Simulation summary

Crystal & System & Theory & Remark & Nuclear quadrupole coupling constant C_Q of ¹⁷O [MHz] & Asymmetry parameter η of the electric field gradient tensor \\
\hline
amorphous form of InGaZnO$_4$ & O atom (bonded to 1 In and 2 Ga; 2.37 Å from the defect) at an O vacancy (charge 0; the missing O was bonded to 3 In and 1 Ga; nearest metals Ga at 1.4 Å, In at 1.9 Å, In at 2.2 Å, In at 2.6 Å and Ga at 3.4 Å) & r2SCAN & such values missed their lab check; a learned potential made the glass & 6.24 & 0.36 \\